Calculated properties

hybrid DFT (HSE06) gives V_O in a TiN(001)/a-HfO$_2$/TiN(001) stack (interface #1, 6.2 Å from the electrode's outermost atomic layer, in amorphous HfO$_2$, CN = 3 (Hf), 8.6×10¹³/cm²) (remark: one site in one model) a q at E$_F$ of the electrode of 2 e, a ΔN$_{Bader}$ of the electrode due to the defect (positive for electrons gained) of 0.83 and a shortest Hf···Hf distance across the vacancy site of 3.17 Å.